Calculated properties

DFT (PBEsol) run on H diffusion along the Σ3 (110) twist grain boundary in bcc Mo (remark: the same calculation in r2SCAN missed its lab check) finished: ΔE_sub of H relative to the most stable H state there = 2.23 eV, ΔE(H_i) relative to the most stable H state there = 0.00 eV